Calculated properties

With r2SCAN, we obtain for monoclinic intermetallic Ca₄Ni₂Ga₃ (C2/m, no. 12) a plasma frequency of 3.29 eV, a rms Fermi velocity of 4.46 ×10⁵ m/s, a resistivity times mean free path of 22.7 ×10⁻¹⁶ Ω m², a lowest plasma frequency of 2.71 eV, a highest plasma frequency of 4.11 eV and a resistivity times mean free path along best axis of 16.6 ×10⁻¹⁶ Ω m².
Calculations on monoclinic sodium scandium tin chloride (NaScSn₂Cl₈) (P2/m, no. 10) with r2SCAN+rVV10 yield a quadrupole coupling size (Sc) of 6.84 MHz, a highest NQR line (Sc) of 1.44 MHz, a field gradient Vzz (Sn) of -4.73 ×10²¹ V/m² and a field gradient's asymmetry (Sn) of 0.43.
Calculations on Zr4CoAg (P4/mmm) with r2SCAN yield a nearest neighbours (Zr–Co) of 2.80 Å and a nearest neighbours (Zr–Ag) of 3.03 Å.
Calculations on orthorhombic intermetallic Mg₂PdSn (Pmmn, no. 59) with r2SCAN yield a unscreened plasma energy of free electrons of 5.22 eV, a least unscreened plasma energy over polarisations of 4.13 eV, a lowest plasmon of 13.82 eV, a plasmonic quality −ε1/ε2 at 633 nm of 0.45, a sunlight absorbed by an opaque piece of 32 % and a daylight through a 10 nm film of 18 %.
Calculations on tetragonal intermetallic Pt₉CuSn₂ (P4/mmm, no. 123) with r2SCAN yield a mean Bader charge (Pt) of -0.33 e, a mean Bader charge (Cu) of 0.48 e and a mean Bader charge (Sn) of 1.25 e.
With r2SCAN, we obtain for rhombohedral intermetallic Ag₄Zn (R-3m, no. 166) an interband ε2 (3 eV) of 2.0 and an interband ε2 (5 eV) of 3.5.
With r2SCAN+rVV10, we obtain for hexagonal francium tin arsenide (FrSnAs) (P6₃mc, no. 186) a formation energy of -0.46 eV/atom.
Calculations on LaYAgZn (P4mm) with r2SCAN yield an interband ε2 (0.5 eV) of 67, an interband ε2 (0.75 eV) of 55, an interband ε2 (1 eV) of 35, an interband ε2 (1.25 eV) of 28, an interband ε2 (1.5 eV) of 20 and an interband ε2 (2 eV) of 15.
With r2SCAN, we obtain for orthorhombic intermetallic Ta₃Rh₂Pt₃ (Immm, no. 71) a bulk modulus of 263 GPa.
With r2SCAN+rVV10, we obtain for orthorhombic intermetallic LiSrBi (Pnma, no. 62) an elastic constant (C44) of 34.0 GPa, an elastic constant (C55) of 26.3 GPa and an elastic constant (C66) of 30.2 GPa.
With HSE06, we obtain for trigonal chromium titanium sulfide (CrTi₃S₆) (P-31c, no. 163) a calculated least direct gap of 0.49 eV.
Calculations on tetragonal intermetallic La₂MgAu₄Sn₃ (P-4m2, no. 115) with r2SCAN yield a mean Bader basin volume (La) of 24.3 Å³, a mean Bader basin volume (Mg) of 6.9 Å³, a mean Bader basin volume (Au) of 28.6 Å³ and a mean Bader basin volume (Sn) of 23.0 Å³.
Calculations on orthorhombic intermetallic BaSr₂Ca₁₀ (Fmmm, no. 69) with r2SCAN yield a shear modulus of 7.1 GPa, a Young's modulus of 18.4 GPa, a Poisson ratio of 0.29, a density of 1.84 g/cm³, a hydrostatic bulk modulus of 14.3 GPa and a universal anisotropy index of 0.24.
Calculations on orthorhombic intermetallic SrPdIn₄ (Cmcm, no. 63) with r2SCAN yield a resistivity times mean free path along worst axis of 22.2 ×10⁻¹⁶ Ω m².
With r2SCAN+U+rVV10, we obtain for tetragonal manganese gold iodide (MnAu₂I₄) (I-42m, no. 121) a formation energy of -0.24 eV/atom.
Calculations on orthorhombic holmium platinum germanide (HoPtGe₂) (Immm, no. 71) with r2SCAN yield an interband ε2 (0.5 eV) of 32, an interband ε2 (0.75 eV) of 27, an interband ε2 (1 eV) of 21, an interband ε2 (1.25 eV) of 16, an interband ε2 (1.5 eV) of 18 and an interband ε2 (2 eV) of 20.
With r2SCAN shifted to the HSE06 gap, we obtain for Li₆MgCl₈ Suzuki phase an onset of direct absorption at 10 per μm of 8.29 eV, a direct absorption at 589 nm of 0.00 per μm and an efficiency of an ideal solar cell 0.5 μm thick by direct absorption of 0.0 %.
With r2SCAN, we obtain for rhombohedral sodium lithium plutonium sulfide (Na₃LiPu₃S₈) (R-3m, no. 166) a distance to the next valence band of its spin of 0.09 eV.
Calculations on hexagonal intermetallic Y₂Pt₃Cu (P6₃/mmc, no. 194) with r2SCAN yield a calculated band gap of 0.00 eV.
With r2SCAN+U+rVV10 shifted to the HSE06 gap, we obtain for triclinic thallium gallium titanium chloride (Tl₂GaTiCl₆) (P-1, no. 2) a refractive index at long wavelengths of 2.06, an electronic permittivity of 4.23, a refractive index at 589 nm of 2.15, a birefringence at long wavelengths of 0.041, a birefringence at 589 nm of 0.049 and an onset of direct absorption at 1 per μm of 2.73 eV.
With r2SCAN, we obtain for Y2MgIrO6 (P21/c) an electron effective mass of 12.00 m_e.
With r2SCAN, we obtain for hexagonal actinium magnesium silicide (Ac₂Mg₆Si₃) (P-62m, no. 189) a resistivity times mean free path along worst axis of 122 ×10⁻¹⁶ Ω m².
Calculations on cubic intermetallic CaPt₄Sn (F-43m, no. 216) with r2SCAN yield a states at the Fermi level per eV per atom of its element (Ca 3d) of 0.16, a states at the Fermi level per eV per atom of its element (Pt 5d) of 0.51, a states at the Fermi level per eV per atom of its element (Sn 5s) of 0.025 and a states at the Fermi level per eV per atom of its element (Sn 5p) of 0.72.
Calculations on rhombohedral Ti₈C₃O₃N (R-3m, no. 166) with r2SCAN yield a volume of 10.5 Å³/atom.